With r2SCAN with semicore states, we obtain for an O atom (bonded to 2 In, 1 Ga and 1 Zn at 1.93 to 2.24 Å) in a-InGaZnO4 (cooling rate 3 K/ps) (non-defective cell, melt-quench realization 5) (remark: such values missed their lab check; a learned potential made the glass; the sign means little, as η is near 1) a NQCC C_Q for ¹⁷O of -1.96 MHz.